Simulation summary

Task: estimate the DFT (PBEsol) result for Sc₂ZrIn (space group P4/mmm).
Answer: density of states N(E) averaged over approximately E_F ± 0.2 eV 0.940 states/eV per atom, average electron speed at the Fermi level 2.931 10⁵ m/s, G_H 44.09 GPa, E_Hill 111.1 GPa, elastic modulus C11 132.1 GPa and elastic modulus C12 32.62 GPa

Q: What does DFT (r2SCAN) give for RaMgSbH (space group P3m1) (at the lattice parameters of RaMgAsH)?
A: The conduction-band effective mass is 0.32 m_e.